RuO4 (space group C2/c), at 3 GPa by GW (G0W0 from r2SCAN) -> calculated energy band gap 4.89 eV
La$_2$Sc$_4$As$_2$S (space group Cm), -2.4% biaxial strain in the (001) plane, other dimensions held by HSE -> calculated energy band gap 0.00 eV
TiNb$_4$C$_4$ (space group I4/m), +2% uniaxial strain along [110], other dimensions held by HSE -> calculated energy band gap 0.00 eV
hcp Cu by HSE -> calculated energy band gap 0.00 eV; vs measured: Cu (phase not stated): band gap 0 eV (a metal, no gap)
Ru$_4$Mo$_3$ (space group I4/mmm) by r²SCAN -> calculated energy band gap 0.00 eV
NiGaSi2O6 (space group R3), R3 order with 23% unlike pairs by HSE -> calculated energy band gap 1.01 eV
In$_3$Al$_4$As$_6$Sb (space group Imm2) by HSEsol -> calculated energy band gap 1.01 eV
Mo4N3 (space group I4/mmm) by GGA-PBEsol -> calculated energy band gap 0.00 eV